Computed values

Within rev-vdW-DF2, single-layer H-MoTe2 capped with an antiparallel PtS2 monolayer in the AbA AcB arrangement (stacking written from the bottom layer up, anion sites capitalized, lattice mismatch fully accommodated by strain) (remark: not checked against measurements; sensitive to the choice of valence shells) is found to have a relative energy with respect to AbA BaC stacking of 94.06 meV per unit cell and an interlayer distance between facing atomic planes of 3.844 Å.